| compound | space group | case | theory | remark | result |
|---|---|---|---|---|---|
| HCl-assisted oxidation by H2O2 in water of the Si-Ge bond in a Si(GeH3)2(OH)-GeH3 cluster representing SiGe | - | stepwise oxidation mechanism, with 3 additional explicit waters, etchant as a preformed complex at 1 M | ωB97M-V/SMD//B3LYP-D4 | this method missed its lab check; a structure keeps a stray imaginary mode | Gibbs energy of the second transition state relative to the separated reactants (Si-O forms, Ge-O forms, Si-Ge breaks and O-O breaks, 25 °C) 103.5 kJ/mol |
| Co | Fm-3m | solute Al on the (111) surface, unreconstructed, with the B step (close-packed, with a triangular microfacet), on the vicinal (332) surface with terraces 11.3 Å wide, one Al per 7.3 Å of step, with Al as an adatom on the terrace, in an hcp hollow | DFT (PBEsol) | - | local magnetic moment on Al 0.0 μ_B |
| F-covered α-cristobalite SiO2(101) (F coverage = 4.9 nm⁻²) | - | C atom (bonded to 3 H and N; one of 8 alike) of intact adsorbed Sn(NMe2)4, adsorbate coverage of 0.61 per nm² | PBEsol ΔSCF on r2SCAN+rVV10 geometries | its lab check passed, but had no case like this | BE(C 1s) relative to E_vac of the surface prior to adsorption (single-line experimental calibration) 291.72 eV |
| heavily Ce-doped α-Ga2O3 (R-3c), [Ce] = 6.5×10²⁰ cm⁻³ (1.56% of Ga sites) | - | periodic dopants in the neutral charge state, lattice vectors of the r2SCAN-relaxed undoped host, spin-orbit effects omitted | DFT (r2SCAN) | not checked against measurements; dopant states pin the Fermi level, so the carrier count is an estimate | electron–dopant coupling strength (RMS matrix element × cell volume, Δk = 0.59 Å⁻¹, 1.04 eV from the CB edge) 30 eV Å³ |
| reaction NiCp2* → Ni(Cp)* + (Cp)* on Ni/Si-terminated NiSi(111) precovered with 1.3 (Cp) per nm² | - | surface cell area 1.54 nm² | RPBE//rev-vdW-DF2 | the saddle is mainly another motion than the bond's breaking | ETS − EIS, with the adsorbed reactant as initial state 1.22 eV |
| amorphous InGaZnO_x (In/Ga/Zn molar ratio 1/1/4) | - | H on metal at an O vacancy holding one H (charge +1) | DFT (r2SCAN) | such values missed their lab check, which had only other elements; a learned potential made the glass; some sites include a lasting rearrangement of the glass | size of the quadrupole coupling C_Q of ²H, mean over the 3 sites where it's bonded to 3 Zn 0.038 MHz |
| a-In-Ga-O (cation ratio In:Ga = 1:5) | - | O atom (bonded to 1 In and 2 Ga; 3.36 Å from the defect) at interstitial H (charge -1; as a hydroxyl; nearest metals Ga at 2.5 Å, Ga at 2.5 Å, Ga at 2.6 Å, Ga at 2.6 Å and Ga at 2.9 Å) | LAK on r2SCAN geometries | such values missed their lab check; a learned potential made the glass; metals trap two of the electrons, and in HSE06 such forms are almost never as stable as charge +1; includes a lasting rearrangement of the glass | NQCC C_Q for ¹⁷O 4.62 MHz |
| beta-trisilicon tetranitride | - | Mg-B pair (MgSi–BSi), charge 0, spin 1/2, about C1 symmetry, nucleus: Si with 4 N at 1.63 to 2.03 Å, 2.74 Å from the atom with the most spin | hybrid DFT (HSE06) | - | ∫(ρ↑ − ρ↓) dV over the atom's Voronoi cell 0.022 electrons; site-projected net spin of s character (PAW sphere) 0.002 electrons; site-projected net spin of p character (PAW sphere) 0.012 electrons; Nd↑ − Nd↓ in the atom's PAW sphere 0.001 electrons |
| freestanding graphene | - | one impact of a neutral 25 eV Kr atom, 0 K slab, normal-incidence trajectory whose line lies 1.10 Å and 1.11 Å from two C atoms at the top, taken at the projectile's force maximum | r2SCAN molecular dynamics | one trajectory, not a mean | force felt by the impacting particle 22.0 eV/Å; separation between the projectile and its nearest C neighbour 2.06 angstrom; depth z of the projectile (z = 0 at the topmost host atom, z > 0 below) -1.29 angstrom; kinetic energy E_kin of the bombarding particle 8.68 eV |
| interstitial chlorine in amorphous indium gallium zinc oxide (In:Ga:Zn = 2:1:2) | - | site-averaged | HSE06 + transition-state theory with r2SCAN prefactors | a learned potential made the glass; not checked against measurements; a lower hop is often missed; one hop doesn't show how mobile it is | log₁₀(k/s⁻¹) for the lowest-barrier Cl hop to another site, q = -1, 100 °C -5.0; log₁₀(k/s⁻¹) for the lowest-barrier Cl hop to another site, q = -1, 250 °C 0.1; log₁₀(k/s⁻¹) for the lowest-barrier Cl hop to another site, q = -1, 400 °C 3.0 |
| unmodified copper (110) | - | ordered monolayer of the amine C6H7N (R-NH2 → RNH2*, R = phenyl), 3.19 molecules per square nanometre, with 2 in the computational cell | rev-vdW-DF2 | this kind of calculation missed its lab check | film thickness from the topmost atom of the uncoated substrate to the topmost atom of the monolayer, ignoring hydrogen 4.6 angstrom |
| gas-phase reaction Mo(CH2CHCH2)Cp(CO)2 + TiCl4 ⟶ MoCpCl(CO)2 + Ti(CH2CHCH2)Cl3 | - | - | r2SCAN-D4//ωB97X-D3(BJ) | not checked against measurements | ΔH of reaction at 298 K 149.6 kJ mol⁻¹ |
| polar orthorhombic ZrO2 (space group 29) with a cation-site Ti fraction of 12.5% | - | -2% biaxial strain relative to the polar phase's (001) plane, lowest-energy orientation for this phase, one Zr28Ti4O64 SQS cell | DFT (PBEsol) | not checked against measurements | smallest of the three pseudocubic lattice parameters 4.907 angstrom; intermediate pseudocubic lattice parameter 5.136 angstrom; maximum pseudocubic lattice parameter 5.260 angstrom |
| the reaction SiH3Cl* → SiH2Cl* + H* on Si-terminated NiSi2(111) precovered with 15.6 Si per nm² | - | 1.15 nm² cell | r2SCAN+rVV10//rev-vdW-DF2 | the same calculation in rev-vdW-DF2 missed its lab check on clean surfaces' barriers | ETS − EIS, with the adsorbed reactant as initial state 0.82 eV; apparent activation energy relative to the gas-phase reactant 0.55 eV; transition-state energy relative to that on the clean surface, both referenced to the gas phase 0.29 eV |
| (100) germanium substrate, originally bare with buckled dimers in a p(2×2) pattern, that has taken up 12.5 × 10¹⁴ F atoms cm⁻² | - | recoil ejection of F from the surface, PKA: outermost F with 1 F–Ge bond to the surface, E_PKA = 5.395 eV, direction: outward normal, cell: 1.28 nm², temperature: 0 K, one trajectory | r2SCAN molecular dynamics | - | atomic-sphere magnetic moment of the F at t = 7.74 fs 0.00 μ_B; atomic-sphere magnetic moment of the F at t = 17.82 fs 0.00 μ_B; atomic-sphere magnetic moment of the F at t = 31.9 fs 0.54 μ_B; atomic-sphere magnetic moment of the F at t = 47.17 fs 0.60 μ_B; atomic-sphere magnetic moment of the F at t = 70.05 fs 0.64 μ_B |
| S vacancy with 2 F atoms added near the interface between amorphous HfO2 and monolayer MoS2 | - | at a depth of 1.5 Å in single-layer MoS2 from interface 1 | HSE06+D3(BJ) | one site in one model; one charge is only metastable; this method missed its lab check | thermodynamic charge transition level ε(-1/-2) relative to the valence band maximum of monolayer MoS2 2.13 eV; thermodynamic charge transition level ε(-2/-3) relative to the valence band maximum of monolayer MoS2 2.51 eV |
| zinc blende aluminium antimonide | - | Na dopant on an Al site (NaAl), -2 charge state, 1 × 10²⁰ defects per cm³, excluding phonon scattering by free carriers | PBEsol (partly with r2SCAN force constants) + T-matrix and Boltzmann transport | the same calculation in r2SCAN missed its lab check on dopants that give free carriers; rough, as an atom is too loosely held to be harmonic | average phonon-defect scattering rate at 0.5 THz due to the mass difference only 9e-05 ns⁻¹; average phonon-defect scattering rate at 1 THz due to the mass difference only 0.0020 ns⁻¹; average phonon-defect scattering rate at 1.5 THz due to the mass difference only 0.029 ns⁻¹; average phonon-defect scattering rate at 2 THz due to the mass difference only 0.11 ns⁻¹; average phonon-defect scattering rate at 3 THz due to the mass difference only 0.045 ns⁻¹ |
| Ga vacancy near the interface of coherently strained Al0.5Ga0.5N on GaN(0001) | - | d = 3.6 Å into GaN from interface 1, the (0001) (Ga-polar) face of GaN against Al0.5Ga0.5N, 4-fold N coordination, Fermi level at the GaN valence-band maximum, vs. α-Ga | hybrid DFT (HSE06) | one site in one model; a broken-symmetry spin state; a hybrid's energy for a metal is a doubtful reference; not checked against measurements | E_f (q = +1) 7.14 eV |
| zinc blende GaN with Sr on 16.7% of the cation sites and Si on 16.7% of the cation sites | - | stress-free, one quasi-random Ga32Sr8Si8N48 cell | HSE06 on r2SCAN+rVV10 geometries | this method missed its lab check | calculated electronic band gap (counting any defect levels) 2.14 eV |
| a single N adatom on Zr(0001) | - | - | DFT (PBEsol) | not checked against measurements; the adatom is metastable, as it's lower once it enters or rearranges the surface | Eb of the adatom relative to the free atom (negative = bound) -8.527 eV |
| initially bare Pd(111), after adsorbing 3.8 Br per nm² | - | 0.79 nm² cell | r2SCAN+rVV10 | its electronic state is in doubt; r2SCAN+rVV10's magnetism here may be an artefact | Bader charge averaged over added bromine atoms that occupy fcc hollow sites and bind 3 Pd each -0.28 e; mean Br–Pd bond distance for Br adsorbed in an fcc hollow and coordinated to 3 Pd 2.559 angstrom |
| uncovered Ti(0001) surface | - | reaction AlMe3 → AlMe2* + Me* (dissociative adsorption), 1.19 nm² surface cell | r2SCAN+rVV10 | r2SCAN+rVV10's magnetism here may be an artefact | transition-state interatomic distance of the Al–C bond broken in the reaction 2.72 angstrom; lower bound on the imaginary mode frequency at the first-order saddle point 93 1/cm |
| PbF2 (β polymorph), (111) surface | - | top Pb atom (originally bonded to 7 F) carrying 1 TMEDA (TMEDA = tetramethylethylenediamine), 1.35 nm² surface cell | r2SCAN+rVV10 | - | atoms-in-molecules (AIM) Bader charge of Pb 1.57 e; total ligand charge by Bader partitioning 0.13 e; outward displacement of the Pb atom 0.07 angstrom; bond length from the Pb atom to its nearest bonded surface atom 2.44 angstrom; CN of Pb to the surface (remaining bonds, excluding ligands) 5 |
| Zr_Mg-doped MgZnO2 (Pmc2_1, 3.12% of Mg sites, 6.6×10^20 cm^-3) | - | ordered alloy, periodically repeated neutral dopants, lattice constants fixed at the undoped r2SCAN values, no SOC | TASK on r2SCAN geometries | not checked against measurements | electron–dopant coupling strength (RMS matrix element × cell volume, Δk = 0.56 Å⁻¹, 0.78 eV from the CB edge) 110 eV Å³ |